compound & space group & system & method & result & experiment \\
\hline
SSc$_{3}$Se$_{2}$ & Immm, no. 71 & - & r2SCAN & elastic shear modulus 50 GPa; Young modulus 126 GPa & - \\
Li$_{3}$MnO$_{3}$ & P4$_{2}$/mnm, no. 136 & Va$_\text{Li}^{0}$ defect & r2SCAN & vacancy-induced change in total magnetic moment 1 μB & - \\
YCoO3 & Pnma & - & r2SCAN+U & density 6.35 g cm⁻³ & - \\
O$_{6}$TiZr$_{2}$ & Pbcn, no. 60 & - & HSE06 & calculated E$_{g}$^dir 5.22 eV & - \\
MnO$_{5}$V$_{2}$ & Cmcm, no. 63 & (100)-oriented surface & r2SCAN+U & γ$_{surf}$ 0.89 J/m2 & - \\
Br$_{2}$Gd$_{2}$N & P$\bar{3}$m1, no. 164 & - & r2SCAN+rVV10 & bulk modulus B 41 GPa & - \\
rock-salt zirconium carbide & Fm$\bar{3}$m, no. 225 & - & PBEsol & density 6.74 g cm⁻³; total DOS at the Fermi energy 0.15 per eV per atom & density = 6.63 g/cm³ (298 K) \\
CuHf$_{2}$Si$_{4}$ & Cmcm, no. 63 & - & PBEsol & elastic shear modulus 101 GPa; Young modulus 246 GPa & - \\
HfOZr$_{3}$ & Pm$\bar{3}$m, no. 221 & (100)-oriented surface & r2SCAN & γ$_{surf}$ 1.64 J/m2 & - \\
Hf$_{4}$OZn$_{2}$ & C2/m, no. 12 & - & r2SCAN & average volume per atom 16.8 Å3/atom & - \\
CsO$_{8}$ScW$_{2}$ & P$\bar{3}$m1, no. 164 & - & HSE06 & calculated E$_{gap}$ 5.78 eV & - \\
Zr5Sn3C & P63/mcm & - & r2SCAN+rVV10 & elastic shear modulus 80 GPa; Young modulus 197 GPa & - \\